| Compound | Symmetry | Case | Method | Remark | Result |
|---|---|---|---|---|---|
| Ca4AsPF2 | Pmm2 | - | r2SCAN+D4 | doubtful | static dielectric constant 13 |
| LaGeS | P4/nmm, tetragonal | - | rev-vdW-DF2 | - | volume 24 Å³/atom |
| Cd₅ZnSSe₅ | R3, rhombohedral | - | DFT-PBEsol | - | mean electron effective mass 0.07 m_e |
| Ti2TaNb3 | P3m1 | on the lattice of Ti2TaW3 | DFT-HSE06 | - | density of states within about 0.2 eV of the Fermi level 1.044 states/eV per atom |